Calculated properties

Compound, Symmetry, Case, Method, Result
VNiSi, Pnma, "(010) surface, 7.0 Å film", PBEsol+DMFT, largest lasting magnetic moment of any d shell in the paramagnetic regime 1.556 Bohr magnetons; maximum instantaneous local moment of a d shell 2.431 Bohr magnetons; effective mass enhancement 2.134
cubic Cs2MgFeC6N6, "Fm-3m, #225", -, PBEsol+DMFT, largest lasting magnetic moment of any d shell in the paramagnetic regime 0.000 Bohr magnetons; maximum instantaneous local moment of a d shell 1.405 Bohr magnetons